Calculated properties

When F on Se's site in zinc-blende ZnSe (F-43m) (charge +1, F relaxed off the site) is calculated with DFT (PBEsol) (remark: rough, as a distortion around the defect is nearly unstable), the on-site spring constant k$_{min}$ of fluorine in the most compliant direction is 1.2 eV/Å², the on-site force constant of F along the intermediate principal axis is 3.0 eV/Å² and the largest eigenvalue of the on-site force-constant matrix of F is 7.4 eV/Å². When F at the P position in zinc-blende BP (F-43m) (charge -1, 1 unpaired electron, F relaxed off the site) is calculated with hybrid DFT (HSE06) (remark: from a small supercell, whose images affect the defect strongly), the on-site spring constant k$_{min}$ of fluorine in the most compliant direction is 3.5 eV/Å², the on-site force constant of F along the intermediate principal axis is 3.6 eV/Å² and the largest eigenvalue of the on-site force-constant matrix of F is 28.4 eV/Å².